Computed values

r²SCAN+rVV10 predicts that an m-ZrO2 (-111) slab in vacuum (P21/c, 5 cation layers) (O adatoms bound as peroxide, 1 per 44 Å² on each surface) (remark: not checked against measurements) has an average bond length of 2-fold coordinated surface O of 1.98 Å, an average Bader charge of surface O_2c of -1.20 e, an average bond length of 3-fold coordinated surface O of 2.11 Å, an average Bader charge of surface O_3c of -1.32 e, an average bond length of 4-fold coordinated surface O of 2.22 Å and an average Bader charge of surface O_4c of -1.36 e.